Calculations on FeCoPd4Cu10 (C2/m, #12) with PBEsol yield a mean distance from the Cu site to its first shell of neighbours of 2.540 Å.

Calculations on Au2Cu4Sn3 (C2/m, #12) with PBEsol yield a mean distance from the Cu site to its first shell of neighbours of 2.759 Å.